Computed values

- five-coordinate site of GaF₃(011̄2), ligand transfer F* + Ga(NMe2)3 → NMe2* + GaF(NMe2)2, which hands NMe2 to a top Ga atom (originally bonded to 5 F), surface area of 2.01 nm² per cell: r²SCAN+rVV10 (remark: the saddle may be that of another motion) atomic charge of the reacting F atom at the transition state from Bader analysis -0.74 e, atomic charge of the reacting N atom at the transition state from Bader analysis -1.19 e
- amorphous In-Zn-O with In:Zn = 1:2, O atom (bonded to 4 Zn; 3.29 Å from the defect) at an O vacancy holding one H (charge -1; as H on metal; the missing O was bonded to 2 In and 2 Zn; nearest metals Zn at 1.9 Å, In at 2.1 Å, In at 2.3 Å, Zn at 2.7 Å and Zn at 3.2 Å): DFT (r2SCAN) (remark: not checked against measurements; a learned potential made the glass; it may ionize in a larger cell; metals trap two of the electrons, and in HSE06 such forms are almost never as stable as charge +1; without the cell's charged background, about 0.2 eV higher per unit of positive charge; with the core hole its sign may differ) initial-state O 1s binding energy relative to the average for oxygen in the defect-free film -0.11 eV, defect-induced initial-state shift in the O 1s binding energy of the same atom 0.07 eV